Calculated properties

formula	space group	case	method	remark	result
(0 1 0) Hg2CdS3 surface	Cc, #9	18.6 Å film	PBEsol	-	specific surface energy 0.33 J/m²
MgHgCd2Te4	P1, #1	-	r2SCAN	-	volume per atom 34.9 Å³ per atom
half-Heusler RuHfSb	-	Vac_Hf^{0}, 24-atom cell	HSE06	-	DOS within ~0.4 eV of EF 0.665 states/eV per atom
Mn11Si5	Pm-3m, #221	Vac_Mn^{0} (next to 8 Mn), 32-atom cell	r2SCAN	-	DOS within ~0.4 eV of EF 0.516 states/eV per atom; DOS spin polarization near EF -7.79 %; total magnetic moment per cell 25.34 μB; max. atomic spin moment ms 2.556 μB
Y2S2Se	Immm, #71	As_S, 1 in 14	PBEsol	-	energy of substitution 3.31 eV
chalcopyrite ZGP	I-42d, #122	Mg_Zn, 1 in 8	HSE06	-	energy of substitution -0.25 eV
NbRb3Se2Te2	Fmm2, #42	-	LDA	-	volume per atom 36.0 Å³ per atom
(0 1 0) Al6RhIr5 surface	Cmmm, #65	6.3 Å film	HISS	doubtful	workfunction 5.03 eV